According to r2SCAN+rVV10, the (201) surface of SrGe2F6 [C2/m] (ending in F over GeF2, from the bulk band edges) has an E_vac − E_CBM of 2.4 eV. According to r2SCAN, a neutral Tl vacancy in Sr4PdTl3 [P4/mmm] (site 2h at 0.5 0.5 0.24, Tl-rich) has an E_f of 0.9 eV. According to r2SCAN, the (100) L10 CuAu surface [#123] (top layer half a plane of Au, then Cu) has a displacement of surface gold atoms away from the middle of the slab of -0.08 Å. According to r2SCAN, the (110) ThFe₂Al₁₀ surface [#63] (top layer half a plane of Al, then Al and, on the other side, top layer half a plane of Al, then 3 Al) has an average surface energy of 1.55 J/m2 and an average isotropic surface stress (positive = tensile) of 1.3 N/m.